Computed values

CsCdIrCl6 (space group P312); HSEsol; theoretical energy band gap: 3.9 eV
Lu2NiZnO6 (space group C2/m, No. 12); HSE06 hybrid DFT; theoretical energy band gap: 2.4 eV
Li3Y3AgCuZn (space group P-6, No. 174); optB88-vdW; theoretical energy band gap: 0.0 eV
ThCu2As2 (space group P-3m1, No. 164), lattice fixed to that of ThCu2P2; HSE06 hybrid DFT (remark: doubtful: so small a gap may close between the k-points); theoretical energy band gap: 0.1 eV
LaAuZn (space group Pnma, No. 62); HSE06 hybrid DFT; theoretical energy band gap: 0.0 eV
C12H16CdN2O8 (space group C2/m, No. 12); TM; theoretical energy band gap: 3.4 eV
ordered LaYO2I1.5Br0.5 (space group I4mm, No. 107); GW (G0W0@HSE06); theoretical energy band gap: 5.7 eV
YGeTaO6 (space group P4_2nm, No. 102), lattice fixed to that of ScGeTaO6; revPBE0; theoretical energy band gap: 5.3 eV
B1 calcium oxide, uniaxially strained by +2.4% along [110], zero transverse strain; TM; theoretical energy band gap: 3.5 eV [expt.: unstrained CaO (Fm-3m): band gap 7.0 eV]
ordered K0.5Li0.5NbO3 (space group R3, No. 146); DFT-LDA; theoretical energy band gap: 4.0 eV
K2MnSe2 (space group Ibam, No. 72); PBEsol+DMFT (remark: not the ground state); theoretical energy band gap: 2.5 eV
C16H48Ge4Ga2P2 (space group P-1); rVV10; theoretical energy band gap: 3.7 eV
H2VO3 (space group C2/c, No. 15), nonmagnetic calculation; MGGAC; theoretical energy band gap: 0.0 eV
Ba3SnO4 (space group Amm2); DFT-LDA; theoretical energy band gap: 1.5 eV
ordered Rb0.8K0.2H (space group R-3m, No. 166); HSEsol; theoretical energy band gap: 3.8 eV
HfMo2Se8 (space group P-3m1, No. 164); HSE03+SOC; theoretical energy band gap: 0.5 eV